{"formula": "thallium palladium mercury chloride (Tl2PdHgCl6)", "sg": "C2/m", "case": "+1.5% shear strain between [001] and [010]", "xc": "PET-MAD-S 1.6 (machine-learned potential)", "strain energy [meV per atom]": 0.152, "shear component of the stress tensor [GPa]": 0.108}
{"formula": "wurtzite InP", "case": "-0.8% biaxial strain in the (11-20) plane", "xc": "PBEsol", "strain energy [meV per atom]": 1.401, "avg. in-plane stress (+ = tension) [GPa]": -1.007}
{"formula": "ordered Sn0.125Ge0.25Si0.625", "sg": "Pmm2", "case": "-3.6% biaxial strain in the (100) plane", "xc": "PBEsol", "strain energy [meV per atom]": 29.46, "avg. in-plane stress (+ = tension) [GPa]": -5.780}
{"formula": "ordered InSe0.75S0.25", "sg": "R3m", "case": "+1% uniaxial strain along [11-20], other dimensions held", "xc": "r2SCAN+D3(BJ)-ATM", "strain energy [meV per atom]": 0.646, "uniaxial stress (+ tensile, − compressive) [GPa]": 0.708}
{"formula": "ordered Cd0.5Zn0.5S", "sg": "R3m", "case": "+1.5% shear strain between [0001] and [11-20]", "xc": "PET-OMat-S (machine-learned potential)", "strain energy [meV per atom]": 0.332, "shear component of the stress tensor [GPa]": 0.303}
{"formula": "strontium calcium cadmium selenide (SrCa4CdSe6)", "sg": "C2/m", "case": "-1.2% biaxial strain in the (010) plane", "xc": "mBEEF", "strain energy [meV per atom]": 2.630, "avg. in-plane stress (+ = tension) [GPa]": -1.375}
{"formula": "C11b Ti2Pd", "case": "-1.5% biaxial strain in the (100) plane", "xc": "PET-OMat-S (machine-learned potential)", "strain energy [meV per atom]": 3.625, "avg. in-plane stress (+ = tension) [GPa]": -2.405}
{"formula": "palladium thallium fluoride (PdTl2F6)", "sg": "Fm-3m", "case": "-1.5% uniaxial strain along [110]", "xc": "PBEsol", "strain energy [meV per atom]": 0.237, "uniaxial stress (+ tensile, − compressive) [GPa]": -0.293}
{"formula": "ordered GeS0.25Se0.25Te0.5", "sg": "R3m", "case": "-1% biaxial strain in the (0001) plane", "xc": "PBEsol", "strain energy [meV per atom]": 1.614, "avg. in-plane stress (+ = tension) [GPa]": -1.124}
{"formula": "Ru4Al3In9", "sg": "P1", "case": "+1.2% biaxial strain in the (001) plane", "xc": "SevenNet-l3i5 (machine-learned potential)", "strain energy [meV per atom]": 2.112, "avg. in-plane stress (+ = tension) [GPa]": 1.285}
{"formula": "LaLuAg2Cu2Zn6", "sg": "Imm2", "case": "+1.6% biaxial strain in the (010) plane", "xc": "SevenNet-l3i5 (machine-learned potential)", "strain energy [meV per atom]": 3.069, "avg. in-plane stress (+ = tension) [GPa]": 1.664}
{"formula": "intermetallic TaMnIrAl", "sg": "F-43m", "case": "+1.5% uniaxial strain along [111], other dimensions held", "xc": "PBEsol", "strain energy [meV per atom]": 3.946, "uniaxial stress (+ tensile, − compressive) [GPa]": 6.107}
{"formula": "B3N2P", "sg": "I-4m2", "case": "+0.75% biaxial strain in the (110) plane", "xc": "PET-MAD-S 1.6 (machine-learned potential)", "strain energy [meV per atom]": 1.706, "avg. in-plane stress (+ = tension) [GPa]": 4.677}
{"formula": "magnesium zinc oxide (MgZn2O3)", "sg": "P3m1", "case": "+3% biaxial strain in the (0001) plane", "xc": "PBEsol", "strain energy [meV per atom]": 15.97, "avg. in-plane stress (+ = tension) [GPa]": 7.178}
{"formula": "ordered TiPtGe0.5Si0.5", "sg": "P-4m2", "case": "-1.2% biaxial strain in the (001) plane", "xc": "TPSS", "strain energy [meV per atom]": 4.052, "avg. in-plane stress (+ = tension) [GPa]": -2.203}
{"formula": "ordered Sn0.25Si0.25Ge0.5", "sg": "P3m1", "case": "+4.5% uniaxial strain along [1-100]", "xc": "LDA", "strain energy [meV per atom]": 16.11, "uniaxial stress (+ tensile, − compressive) [GPa]": 4.860}
{"formula": "ordered Mg0.5Cd0.5S0.25Te0.75", "sg": "Cm", "case": "-2.4% biaxial strain in the (001) plane", "xc": "r2SCAN", "strain energy [meV per atom]": 6.275, "avg. in-plane stress (+ = tension) [GPa]": -1.335}
{"formula": "Zr3SSe5", "sg": "P3m1", "case": "-1% biaxial strain in the (0001) plane", "xc": "rVV10", "strain energy [meV per atom]": 2.119, "avg. in-plane stress (+ = tension) [GPa]": -1.350}
{"formula": "ordered Sc0.25Ga0.25Al0.5N", "sg": "P-42m", "case": "-4.5% uniaxial strain along [001]", "xc": "PBEsol", "strain energy [meV per atom]": 8.181, "uniaxial stress (+ tensile, − compressive) [GPa]": -4.421}
{"formula": "alpha-Zn2V2O7", "case": "+1% biaxial strain in the (001) plane", "xc": "r2SCAN", "strain energy [meV per atom]": 0.803, "avg. in-plane stress (+ = tension) [GPa]": 0.972}
{"formula": "YTaAs", "sg": "I4/mmm", "case": "+0.75% biaxial strain in the (001) plane", "xc": "PET-OMAD-S (machine-learned potential)", "strain energy [meV per atom]": 1.614, "avg. in-plane stress (+ = tension) [GPa]": 1.683}
{"formula": "hexagonal WSi2", "case": "+2% biaxial strain in the (10-10) plane", "xc": "AM05", "strain energy [meV per atom]": 17.63, "avg. in-plane stress (+ = tension) [GPa]": 10.39}
{"formula": "lead oxide (PbO2)", "sg": "I4/m", "case": "-3% uniaxial strain along [110]", "xc": "CHGNet 0.3.0 (machine-learned potential)", "strain energy [meV per atom]": -0.647, "uniaxial stress (+ tensile, − compressive) [GPa]": -0.100}
{"formula": "HfSnPt2Se8", "sg": "P2/m", "case": "+1.2% uniaxial strain along [100]", "xc": "LDA", "strain energy [meV per atom]": 0.812, "uniaxial stress (+ tensile, − compressive) [GPa]": 1.003}